First-principles data

crystal	system	method	remark	nearest-neighbour distance from the molecule's H to surface Hf [angstrom]	vertical position of the precursor's Ru atom relative to the topmost non-hydrogen atom of the unperturbed layer, positive above [angstrom]	Bader charge of the adsorbate [e]
amorphous HfO2 surface with an OH density of 6.7 nm⁻²	bis(ethylcyclopentadienyl)ruthenium adsorbed on a full inhibitor layer of (dimethylamino)trimethylsilane (bound by SiMe3(NMe2) + H* → SiC3H9* + C2H7N; 2.5 per nm²), less one molecule per cell,, 1.19 nm² periodic slab model	r2SCAN+rVV10	one patch of a glass that a learned potential made	3.29	-0.7	-0.01